{"compound": "CaZnAsH", "space_group": "P3m1", "method": "DFT-r2SCAN", "density ρ [g/cm³]": 4.45, "energy above the convex hull of competing phases [meV atom⁻¹]": 24, "cohesive energy of the solid [eV per atom]": 2.98}
{"compound": "rhombohedral Th2GeN2Se2", "space_group": "R-3m", "method": "r²SCAN+rVV10", "density ρ [g/cm³]": 8.22, "cohesive energy of the solid [eV per atom]": 6.16}
{"compound": "monoclinic La2IrGe2", "space_group": "C2/m", "method": "DFT-r2SCAN", "density ρ [g/cm³]": 8.53, "cohesive energy of the solid [eV per atom]": 5.44, "total density of states (TDOS) at E_F [per eV per atom]": 0.614}
{"compound": "orthorhombic Ca3Rh2Ge3", "space_group": "Cmcm", "method": "DFT-r2SCAN", "density ρ [g/cm³]": 5.44, "energy above the convex hull of competing phases [meV atom⁻¹]": 31, "cohesive energy of the solid [eV per atom]": 4.38, "total density of states (TDOS) at E_F [per eV per atom]": 0.42}
{"compound": "GaICl4", "space_group": "C2/m", "method": "rev-vdW-DF2", "density ρ [g/cm³]": 2.91}
{"compound": "hexagonal LiSrN", "space_group": "P6_3/mmc", "method": "r²SCAN+rVV10", "density ρ [g/cm³]": 4.19, "cohesive energy of the solid [eV per atom]": 3.35}
{"compound": "monoclinic CaBr2O4", "space_group": "C2/m", "method": "DFT-r2SCAN", "density ρ [g/cm³]": 3.93, "energy above the convex hull of competing phases [meV atom⁻¹]": 208, "cohesive energy of the solid [eV per atom]": 3.10}
{"compound": "SnF2", "space_group": "P4/nmm", "method": "DFT-r2SCAN", "density ρ [g/cm³]": 4.06, "energy above the convex hull of competing phases [meV atom⁻¹]": 76, "cohesive energy of the solid [eV per atom]": 4.00, "expt.": "SnF2 (C2/c): cohesive energy 3.81 eV per atom (heats of formation); SnF2 (monoclinic, C2/c): density 4.85 g/cm³"}